crystal  space group  case  functional  remark  result
NbNi4  I4/m  -  DFT (LDA)  -  DOS near E_F (about ±0.2 eV) 1.172 states/eV per atom
BaCu2P2  I4/mmm  -  MS1  -  DOS near E_F (about ±0.2 eV) 0.496 states/eV per atom
ZrIrCoAl  F-43m  under biaxial strain of +1.2% in the (001) plane  SCAN  -  DOS near E_F (about ±0.2 eV) 0.244 states/eV per atom; avg. Fermi velocity v_F 5.211 10⁵ m/s; electron spin polarization in an energy window around E_F 99.77 %; maximum spin magnetic moment on a single atom 1.400 μB
IrPt3  I4/mmm  -  SOGGA  -  DOS near E_F (about ±0.2 eV) 1.527 states/eV per atom; avg. Fermi velocity v_F 3.633 10⁵ m/s; Drude ħω_p (rms average over x, y and z) 7.001 eV; ab-plane unscreened plasma frequency 7.459 eV; unscreened plasma frequency along c 5.981 eV; orientation-averaged ρλ product 4.495 10⁻¹⁶ Ω m²
SrLuO4  Cm  -  PBEsol+SOC  doubtful: a missing or small moment may come from starting with too little spin, or none  DOS near E_F (about ±0.2 eV) 0.995 states/eV per atom
Ru2Cu2Zn3Cd  Fmmm  +1% biaxial strain in the (001) plane  AM05  -  DOS near E_F (about ±0.2 eV) 0.412 states/eV per atom; elastic strain energy 2.459 meV/atom; avg. in-plane stress (+ = tension) 2.857 GPa
NbAlN2  P3m1  -  DFT (LDA)  -  DOS near E_F (about ±0.2 eV) 0.441 states/eV per atom; avg. Fermi velocity v_F 3.093 10⁵ m/s
Sc2Fe3Ir  R-3m  -  DFT-HSE06  -  DOS near E_F (about ±0.2 eV) 0.231 states/eV per atom; electron spin polarization in an energy window around E_F 6.75 %; maximum spin magnetic moment on a single atom 3.120 μB
ScMnNiPt  F-43m  -  WC  -  DOS near E_F (about ±0.2 eV) 0.669 states/eV per atom; avg. Fermi velocity v_F 4.766 10⁵ m/s; electron spin polarization in an energy window around E_F -18.75 %; maximum spin magnetic moment on a single atom 3.833 μB
Ga3PSb2  P3m1  -  OFR2  -  DOS near E_F (about ±0.2 eV) 0.041 states/eV per atom
LaPtGe2As  I4mm  -  DFT-PBEsol  -  DOS near E_F (about ±0.2 eV) 0.331 states/eV per atom; shear modulus (VRH average) 35.76 GPa; E_VRH 96.38 GPa; C11 187.3 GPa; C12 51.76 GPa; C13 81.52 GPa
BaSrAg4  Immm  -  DFT-HSE06  -  DOS near E_F (about ±0.2 eV) 0.337 states/eV per atom
CdEr3N  Pm-3m  -  DFT-PBEsol  -  DOS near E_F (about ±0.2 eV) 3.196 states/eV per atom; electron spin polarization in an energy window around E_F -66.79 %; maximum spin magnetic moment on a single atom 2.493 μB
Y4Ir3Pd  P4/mmm  -  DFT-HSE06  -  DOS near E_F (about ±0.2 eV) 0.347 states/eV per atom; shear modulus (VRH average) 48.42 GPa; E_VRH 128.9 GPa; C11 192.3 GPa; C12 89.19 GPa; C13 95.10 GPa
LaNi2As2  I4/mmm  +1.5% biaxial strain in the (001) plane  DFT (LDA)  -  DOS near E_F (about ±0.2 eV) 0.389 states/eV per atom; elastic strain energy 3.874 meV/atom; avg. in-plane stress (+ = tension) 2.694 GPa
LaPd4Al3  R-3m  -  optB88-vdW  -  DOS near E_F (about ±0.2 eV) 0.532 states/eV per atom